Calculated properties

According to r2SCAN meta-GGA, NbWMo (space group I4mm) has a calculated band gap of 0.00 eV.

At the r2SCAN meta-GGA level, Mg2Ir3P (space group R-3m) shows a calculated band gap of 0.00 eV.

At the r2SCAN meta-GGA level, Co4Ir5 (space group Immm, #71) shows a calculated band gap of 0.00 eV.

At the r2SCAN+U level, La2Ti3VO10 (space group C222, #21) shows a calculated band gap of 0.00 eV.